Simulation summary

At the DFT-PBEsol level, La2BiSbO8 (I-4) (remark: doubtful: the cell and its end members may not have kept one structure) shows a ΔH_mix relative to LaBiO4 (I41/a) and LaSbO4 (I41/a) of 3.372 meV per atom.